SnPb$_2$Mg$_3$Se$_6$(010) surface in C2/m, t$_{film}$ = 18.5 Å; r2SCAN; mean nearest-neighbor separation: 2.744 Å; slab thickness d between the centres of the outermost atoms: 16.63 Å; minimum interatomic distance: 2.578 Å